Simulation summary

r²SCAN-D4//ωB97X-D3(BJ) gives CoCl⁺ formation from gas-phase CoClBr (e⁻ + CoClBr → CoCl⁺ + Br + 2e⁻) (remark: not checked against measurements) a 0 K thermochemical threshold energy of 12.49 eV.
B2GP-PLYP-D3(BJ)//ωB97X-D3(BJ) gives the gas-phase dissociative ionization e⁻ + Mo(C4H6)(CO)2 → Mo(CO)2 + 1,3-C4H6⁺ + 2 e⁻ (ligand: butadiene) (remark: not checked against measurements; a ground state's spin is unsure) a 0 K thermochemical threshold energy of 12.06 eV.
B2GP-PLYP-D3(BJ)//ωB97X-D3(BJ) gives dissociative electron ionisation of an isolated SiOF₂ molecule giving neutral SiF₂, O⁺ and 2 outgoing electrons (remark: not checked against measurements) a 0 K thermochemical threshold energy of 18.88 eV.
B2GP-PLYP-D3(BJ)//ωB97X-D3(BJ) gives LaHCl⁺ formation from gas-phase LaHCl₂ (e⁻ + LaHCl₂ → LaHCl⁺ + Cl + 2e⁻) (remark: not checked against measurements) a 0 K thermochemical threshold energy of 11.09 eV.
PBE0-D3(BJ)//ωB97X-D3(BJ) gives the gas-phase dissociative electron attachment e⁻ + Mn(MeCp)(CO)3 → Mn(CO)3⁻ + MeCp (remark: not checked against measurements; the double hybrid and the other functionals disagree; a ground state's spin is unsure) a 0 K thermochemical threshold energy of 3.05 eV.
PBE0-D3(BJ)//ωB97X-D3(BJ) gives the electron-attachment-induced fragmentation of vapor-phase YHCl₂ into YCl₂⁻ and neutral H (remark: not checked against measurements) a 0 K thermochemical threshold energy of 1.50 eV.
B2GP-PLYP-D3(BJ)//ωB97X-D3(BJ) gives the gas-phase dissociative ionization e⁻ + GaH(OMe) → Ga(OMe)⁺ + H + 2 e⁻ (remark: not checked against measurements) a 0 K thermochemical threshold energy of 10.05 eV.
B2GP-PLYP-D3(BJ)//ωB97X-D3(BJ) gives the gas-phase dissociative electron attachment e⁻ + Sn(allyl)Cl3 → SnCl3⁻ + allyl (remark: not checked against measurements) a 0 K thermochemical threshold energy of -1.85 eV.
PBE0-D3(BJ)//ωB97X-D3(BJ) gives dissociative electron ionisation of isolated MoF₄(NH₂) (products: MoF₄, NH₂⁺, 2 e⁻) (remark: not checked against measurements) a 0 K thermochemical threshold energy of 14.04 eV.
r²SCAN-D4//ωB97X-D3(BJ) gives gas-phase negative ion formation via e⁻ + CoOI₂ → CoOI + I⁻ (remark: not checked against measurements; a ground state's spin is unsure; an electronic state is unsure) a 0 K thermochemical threshold energy of -2.12 eV.
B2GP-PLYP-D3(BJ)//ωB97X-D3(BJ) gives the gas-phase dissociative ionization e⁻ + SiF3(NEt2) → SiF2(NEt2) + F⁺ + 2 e⁻ (remark: not checked against measurements) a 0 K thermochemical threshold energy of 24.30 eV.
PBE0-D3(BJ)//ωB97X-D3(BJ) gives the gas-phase dissociative ionization e⁻ + TiFCl → TiF⁺ + Cl + 2 e⁻ (remark: not checked against measurements) a 0 K thermochemical threshold energy of 11.89 eV.
CCSD(T)//ωB97X-D3(BJ) gives the gas-phase ion-pair formation e⁻ + iPrCp → C5H4⁻ (SMILES [C]1C=CC=C1) + iPr⁺ + e⁻ (parent molecule: isopropylcyclopentadienyl radical) (remark: not checked against measurements) a 0 K thermochemical threshold energy of 10.04 eV.
r²SCAN-D4//ωB97X-D3(BJ) gives the gas-phase dissociative electron attachment e⁻ + Ta(NtBu)(OH)2 → Ta(OH)2⁻ + NtBu (remark: not checked against measurements) a 0 K thermochemical threshold energy of 5.45 eV.
ωB97M-V//ωB97X-D3(BJ) gives the gas-phase dissociative electron attachment e⁻ + Ge(OH)(acac) → Ge(acac) + OH⁻ (acac: acetylacetonato) (remark: not checked against measurements) a 0 K thermochemical threshold energy of 2.74 eV.
CCSD(T)//ωB97X-D3(BJ) gives the gas-phase electron-impact dissociative ionization Sn(NH₂) + e⁻ → Sn⁺ + NH₂ + 2e⁻ (remark: not checked against measurements) a 0 K thermochemical threshold energy of 10.14 eV.
CCSD(T)//ωB97X-D3(BJ) predicts that the gas-phase ion-pair formation e⁻ + GeMe(NH2)2 → Ge(NH2)2⁺ + CH3⁻ + e⁻ (remark: not checked against measurements) has a 0 K thermochemical threshold energy of 9.68 eV.
CCSD(T)//ωB97X-D3(BJ) gives the gas-phase dissociative electron attachment e⁻ + YCl2(SMe) → YCl(SMe) + Cl⁻ (remark: not checked against measurements) a 0 K thermochemical threshold energy of 1.86 eV.
PBE0-D3(BJ)//ωB97X-D3(BJ) predicts that the gas-phase dissociative electron attachment e⁻ + ReO3Me → ReO2Me⁻ + O (remark: not checked against measurements) has a 0 K thermochemical threshold energy of 4.46 eV.
r²SCAN-D4//ωB97X-D3(BJ) predicts that the gas-phase dissociative electron attachment e⁻ + In(dmp) → In + dmp⁻ (dmp: 3-dimethylaminopropyl) (remark: not checked against measurements) has a 0 K thermochemical threshold energy of 2.43 eV.
ωB97M-V//ωB97X-D3(BJ) gives the gas-phase dissociative ionization e⁻ + SbS → Sb + S⁺ + 2 e⁻ (remark: not checked against measurements) a 0 K thermochemical threshold energy of 13.99 eV.
B2GP-PLYP-D3(BJ)//ωB97X-D3(BJ) predicts that the gas-phase dissociative electron attachment e⁻ + InMe2(iBu) → InMe(iBu)⁻ + CH3 (remark: not checked against measurements) has a 0 K thermochemical threshold energy of 1.34 eV.
B2GP-PLYP-D3(BJ)//ωB97X-D3(BJ) gives the gas-phase dissociative ionization e⁻ + RhCp(N2) → Rh(N2)⁺ + Cp + 2 e⁻ (remark: not checked against measurements; a ground state's spin is unsure) a 0 K thermochemical threshold energy of 10.57 eV.
r²SCAN-D4//ωB97X-D3(BJ) predicts that the gas-phase dissociative ionization e⁻ + SiMe(OEt) → SiMe⁺ + OEt + 2 e⁻ (remark: not checked against measurements; a structure keeps a stray imaginary mode) has a 0 K thermochemical threshold energy of 11.61 eV.
PBE0-D3(BJ)//ωB97X-D3(BJ) gives the electron-attachment-induced fragmentation of vapor-phase FeF₂(CO) into FeF(CO)⁻ and neutral F (remark: not checked against measurements) a 0 K thermochemical threshold energy of 3.47 eV.
ωB97M-V//ωB97X-D3(BJ) gives dissociative electron ionisation of an isolated Si(SiH₃)F₃ molecule giving neutral Si(SiH₃)F₂, F⁺ and 2 outgoing electrons (remark: not checked against measurements) a 0 K thermochemical threshold energy of 24.26 eV.
r²SCAN-D4//ωB97X-D3(BJ) predicts that the gas-phase dissociative electron attachment e⁻ + NMe → N + CH3⁻ (remark: not checked against measurements) has a 0 K thermochemical threshold energy of 3.27 eV.
ωB97M-V//ωB97X-D3(BJ) gives the gas-phase dissociative ionization e⁻ + GeMe2(NH2)2 → GeMe2(NH2)⁺ + NH2 + 2 e⁻ (remark: not checked against measurements) a 0 K thermochemical threshold energy of 9.64 eV.
r²SCAN-D4//ωB97X-D3(BJ) gives the gas-phase ion-pair formation e⁻ + CoCl2(C2H4) → CoCl2⁻ + C2H4⁺ + e⁻ (remark: not checked against measurements) a 0 K thermochemical threshold energy of 8.31 eV.
PBE0-D3(BJ)//ωB97X-D3(BJ) predicts that the gas-phase dissociative ionization e⁻ + BCl(OEt) → B(OEt) + Cl⁺ + 2 e⁻ (remark: not checked against measurements) has a 0 K thermochemical threshold energy of 16.39 eV.
B2GP-PLYP-D3(BJ)//ωB97X-D3(BJ) gives the gas-phase dissociative electron attachment e⁻ + Htfac → CH3C(O)CHC(CF2)OH + F⁻ (parent molecule: trifluoroacetylacetone (enol)) (remark: not checked against measurements) a 0 K thermochemical threshold energy of 1.54 eV.
B2GP-PLYP-D3(BJ)//ωB97X-D3(BJ) predicts that the gas-phase dissociative ionization e⁻ + BMe3(NMe3) → BMe2(NMe3)⁺ + CH3 + 2 e⁻ (remark: not checked against measurements) has a 0 K thermochemical threshold energy of 8.08 eV.